Task: estimate the PBEsol result for monoclinic As2Cl2NbV (P2/m, monoclinic) (biaxial ε_∥ = +3%, (010) plane).
Answer: total magnetic moment per atom 0.00 μB/atom